The etch step (*O)3Si(OH) + HCl(g) → (*O)2SiCl(OH) + *OH (HCl breaking the Si-O back bond) on amorphous SiO2 carrying 2.1 O-bound trimethylsilyl groups and 2.1 OH on each square nanometer (Si site with initial Si-O bond lengths of 1.61, 1.61, 1.62 and 1.65 Å, cleavage of the 1.65 Å bond, 1.45 nm² surface cell) was studied in HSE06-D3(BJ)//r2SCAN+rVV10 with a ωB97M-V cluster correction (remark: not checked against measurements; one patch of a glass that a learned potential made; one site of one small amorphous model; the reference surface relaxed to a lower form), where its binding energy of the reactant to the surface (negative if bound) equals -0.31 eV and its product energy relative to the separated reactants equals 1.50 eV.

the reaction MoCp(CO)(NO)* → Mo(CO)(NO)* + (Cp)* on Mo(321) was studied in harmonic transition-state theory on optB88-vdW//rev-vdW-DF2 (remark: the same calculation in rev-vdW-DF2 missed its lab check on barriers; the barrier may be too low, as DFT didn't follow the whole path; the saddle is mainly another motion than the bond's breaking), where its log₁₀ of the forward rate constant k_f (s⁻¹) at 200 °C equals 10.9, its log₁₀ of the forward rate constant k_f (s⁻¹) at 300 °C equals 11.3, its log₁₀ of the forward rate constant k_f (s⁻¹) at 400 °C equals 11.5 and its lg(k_rev/s⁻¹) at 300 °C, site-normalised, unit coverages equals 5.4.

Within rev-vdW-DF2, a single adsorbed C atom on Si-terminated PtSi(011), cell axes ordered b < a < c is found to have a q_Bader(ads) of -1.64 e, a Δφ on adsorption at 1.58 nm² per adsorbate of -0.04 eV and a harmonic ν_max of the adsorbate of 787 cm⁻¹.

the MoF(a) → Mo(a) + F(a) dissociation step on the Si-terminated Mo5Si3(110) facet was studied in optB88-vdW//rev-vdW-DF2 (remark: this method puts whole depositions too far uphill), where its reaction energy at infinite separation of the adsorbed species equals 0.85 eV.

Within DD-PBE0 on r2SCAN geometries, a surplus Ru atom in BPSG with three B and two P atoms per 14 Si atoms (charge state q = -1, electron chemical potential at midgap, average over the cells' most stable sites) (remark: not checked against measurements; the glass is a bond-switching model) is found to have a solution energy referenced to the isolated Ru atom of 0.99 eV.

the first transition state in the aqueous oxidation of the Ge-Si bond of GeH(SiH3)(OH)-SiH3 (a cluster model of SiGe) by HO2⁻ (3 further explicit waters, etchant at 1 mol/L, multistep oxidation; at this point: Si-O forms) was studied in ωB97M-V/SMD//B3LYP-D4 (remark: the vibrations don't confirm a saddle), where its Wiberg index of the scissile Ge–Si bond to the leaving group equals 0.97, its charge of the central Ge in Knizia's intrinsic atomic orbital scheme equals 0.48 e and its IAO charge on the leaving Si equals 0.43 e.

DB_Si (Ge2O back-bond configuration) near the Si0.75Ge0.25(001)/SiO2/HfO2 interface (Si0.75Ge0.25 at the in-plane lattice constant of Si) (0.4 Å into the Si0.75Ge0.25 from interface 4, the lower (001) face of Si0.75Ge0.25 against SiO2, total charge 0, reaction: among the atoms of Si-Cl + H2O, a step that breaks Si-Cl and forms Si-O, Hf-Cl and Cl-H) was studied in RPBE (remark: one path at one site in one model; a more direct path may be much lower; not checked against measurements), where its transition-state energy relative to the isolated neutral passivated site and gas-phase H2O equals 1.12 eV.

the reaction CH3C(O)NC* + O* → CH2C(O)NC* + OH* on Ni(111) was studied in rev-vdW-DF2, where its d_TS(C-H), breaking bond equals 1.60 Å, its H-O bond length in the transition state (forming bond) equals 1.11 Å, its modulus of the imaginary harmonic frequency of the transition structure on a rigid slab equals 508 cm⁻¹, its net Bader charge of the adsorbate at the transition state equals -1.41 e and its zero-point vibrational energy correction to the forward reaction barrier equals -0.16 eV.

Within r2SCAN+rVV10, Sb on Se's site in monoclinic As2Se3 (P21/c) (on the 4e site with 2 As neighbours at a mean 2.45 Å) is found to have a number of unpaired electrons per defect of charge +3 of 0.0, a number of unpaired electrons per defect of charge +1 of 0.0, a number of unpaired electrons per defect of charge 0 of 1, a number of unpaired electrons per defect of charge -1 of 0.0 and a Sb local moment for q = 0 (PAW sphere) of 0.28 μ_B.

Within harmonic transition-state theory on rev-vdW-DF2, the surface step N2H4* + Cl* → NH2NH* + HCl* on the N/Ti-terminated (100) face of TiN (remark: this method missed its lab check on barriers; freeing the products takes more than this barrier; only an estimate, as no saddle converged; a reactant or product has no intact minimum) is found to have a base-10 logarithm of the per-site forward rate constant in s⁻¹ at 200 °C and unit coverages of -0.8, a base-10 logarithm of the per-site forward rate constant in s⁻¹ at 300 °C and unit coverages of 1.9 and a base-10 logarithm of the per-site forward rate constant in s⁻¹ at 400 °C and unit coverages of 3.7.

3R-stacked bilayer WS2 (AbA BcB) (stacking order: bottom → top, anions: uppercase, applied field: D/ε0 out of plane, positive direction: up, geometry: fixed) was studied in r2SCAN+rVV10 (remark: not checked against measurements), where its calculated energy gap in an applied field of 2 V/nm equals 1.371 eV.

a freestanding HfO2 membrane with (110) faces and 8 cation layers, derived from the monoclinic P21/c polymorph (bare surfaces) was studied in r2SCAN+rVV10 (remark: not checked against measurements), where its average bond length in cation layer 1 from the surface (averaged over both surfaces) equals 2.063 Å, its average bond length in cation layer 2 from the surface (averaged over both surfaces) equals 2.122 Å, its average bond length in cation layer 3 from the surface (averaged over both surfaces) equals 2.117 Å and its average bond length in cation layer 4 from the surface (averaged over both surfaces) equals 2.123 Å.

The reaction AlCl3 → AlCl2* + Cl* at a full inhibitor layer of (dimethylamino)trimethylsilane (bound by SiMe3(NMe2) → SiC5H14N* + ½ H2; 2.0 per nm²) on W(110) (clean surface) (1.48 nm² supercell, gas pressure 10 Pa) was studied in transition-state theory on rev-vdW-DF2//r2SCAN+rVV10 (remark: not checked against measurements; from a constrained structure, not a true saddle; other bonds change too; the inhibitors move aside, over an unknown barrier; the top may be a constrained point on the way into the layer; with estimated vibrations), where its log10 of the net rate per site in s⁻¹ at 150 °C, ignoring competing reactions equals 4.2, its log10 of the net rate per site in s⁻¹ at 250 °C, ignoring competing reactions equals 4.2 and its log10 of the net rate per site in s⁻¹ at 350 °C, ignoring competing reactions equals 3.6.

The reaction SiH3(NiPr2) → C6H16NSi* + H* (by C-H scission; SiH3(NiPr2) = (diisopropylamino)silane) on bare Cu(111) (0.88 nm² cell, gas at 10 Pa) was studied in transition-state theory on optB88-vdW//r2SCAN+rVV10 (remark: r2SCAN+rVV10 missed its lab check on sticking probabilities; with estimated vibrations), where its log10 of the forward rate constant from the adsorbed state (s⁻¹) at 250 °C equals 2.9.

Within HSE06 on r2SCAN geometries, an O atom (bonded to 3 Ga; 2.75 Å from the defect) at an O vacancy (charge +2; the missing O was bonded to 3 Ga; nearest metals Ga at 2.2 Å, Ga at 2.3 Å, Ga at 2.7 Å, Ga at 3.3 Å and Ga at 3.8 Å) in Ga2O3 (amorphous) (remark: such values missed their lab check; a learned potential made the glass) is found to have an oxygen-17 quadrupolar coupling C_Q of 7.09 MHz.

Within rev-vdW-DF2//r2SCAN+rVV10, the reaction O-H* + HfCl4 → O-HfCl3* + HCl on amorphous MoO3 surface bearing 4.1 OH groups per square nanometer, a model of the native oxide on Mo metal (1.46 nm² surface unit cell) (remark: not checked against measurements; one patch of a glass that a learned potential made) is found to have a reaction energy from the separated reactants to the adsorbed products of -0.61 eV, an overall energy change of reaction from isolated reactants to isolated products of -0.10 eV and an energy cost of desorbing the volatile by-product of 0.50 eV.

Within RPBE//r2SCAN+rVV10, the reaction S(surface) + HCl(g) + 1/2 H2(g) → Cl(surface) + H2S(g) on monolayer MoS2, after replacing 2.9 S per nm² by Cl (1.40 nm² cell) (remark: not checked against measurements) is found to have a mean ΔE_rxn from zero up to this coverage of 1.75 eV and an average reaction energy from 1.4 per nm² to this coverage of 1.67 eV.

missing O atom with 2 F atoms added, near the boundary of monoclinic HfO2(001) on amorphous SiO2 (m-HfO2 side of interface 1, defect-interface separation 0.2 Å) was studied in HSE (remark: one site in one model; shallow levels aren't counted; includes a wider rearrangement of the stack), where its stable charge state with the Fermi level at the VBM of monoclinic HfO2 equals 0.00 e and its most stable charge state with the Fermi level at the conduction-band minimum of monoclinic HfO2 equals -2 e.

an O vacancy with added Cl near the interface of amorphous Al2O3 on amorphous InGa3Zn2O8 (0.7 Å into the amorphous Al2O3 from interface 1) was studied in r²SCAN (remark: one site in one model; not checked against measurements), where its energy required to remove the Cl atom to a free neutral atom at fixed defect charge +1 equals 4.38 eV.

The reaction BH3(g) → BH2* + H* (dissociative adsorption) at two neighbouring atoms of a step's edge (bare C and bare C) on otherwise H-passivated 4H-SiC(0001) surface with bilayer-high steps (surface cell area 2.62 nm²) was studied in RPBE//r2SCAN+rVV10 (remark: r2SCAN+rVV10 missed its lab check on barriers; a spin crossing wasn't calculated), where its activation energy from the adsorbed state equals 0.03 eV, its transition-state energy relative to the separated reactants equals -0.24 eV and its activation energy of the reverse reaction equals 3.57 eV.

The etch step (*O)2(*SiH)SiF + HF(g) → (*O)(*SiH)SiF2 + *OH (HF breaking the Si-O back bond; O inserted in two of its back bonds) on Si(100)-(2×1), with one H on each dimer atom (1.18 nm² cell) was studied in transition-state theory on HSE06-D3(BJ)//r2SCAN+rVV10 (remark: r2SCAN+rVV10 missed its lab check on barriers), where its log10 of the rate of passage through the TS in s⁻¹ per free site from the gas-phase reactant at 1 Torr and 25 °C equals -7.8, its log10 of the rate of passage through the TS in s⁻¹ per free site from the gas-phase reactant at 1 Torr and 250 °C equals -3.4, its log10 of the rate of passage through the TS in s⁻¹ per free site from the gas-phase reactant at 1 Torr and 600 °C equals -1.0, its log₁₀[k(25 °C)/s⁻¹] for reaction from the adsorbed complex equals -3.6, its log₁₀[k(250 °C)/s⁻¹] for reaction from the adsorbed complex equals 3.0 and its log₁₀[k(600 °C)/s⁻¹] for reaction from the adsorbed complex equals 6.5.

Within GGA-PBEsol, anatase TiO2 with 6 Hf for Ti in 8 formula units (one quasi-random cell, stress-free, space group C2/m, the ideal anatase cell's axes a ≤ b) (remark: the same calculation in r2SCAN+rVV10 missed its lab check) is found to have a polar soft-mode frequency ω_SM along a of 121 cm⁻¹, a soft TO mode frequency for E ∥ b of 239 cm⁻¹, an ω_soft (E ∥ c) of 306 cm⁻¹, a relative weight of the soft mode in the phonon part of the permittivity (E ∥ a) of 0.11, a relative contribution of the soft mode to the lattice dielectric constant along b of 0.26 and a proportion of the ionic dielectric response along c arising from the soft phonon of 0.27.

Within r2SCAN-D4//ωB97X-D3(BJ), the MnO2⁺ + Cl + 2e⁻ channel in electron ionization of gaseous MnO2Cl (remark: not checked against measurements; the double hybrid and the other functionals disagree; a ground state's spin is unsure) is found to have a thermodynamic threshold energy at 0 K of 13.63 eV.

Within rev-vdW-DF2//r2SCAN+rVV10, the reaction [C4H4N]* + MoO2Cl2 → Cl* + [C4H4N]MoO2Cl at a full inhibitor layer of pyrrole (bound by pyrrole + OH* → C4H4N* + H2O; 2.7 per nm²) on amorphous Al2O3 with 7.2 OH/nm² (1.11 nm² surface unit cell) (remark: not checked against measurements; one patch of a glass that a learned potential made; the slab has a lower form) is found to have a transition-state energy relative to the separated reactants of 0.31 eV, an activation barrier from the adsorbed state of 1.27 eV and an overall energy change of reaction from isolated reactants to isolated products of 0.23 eV.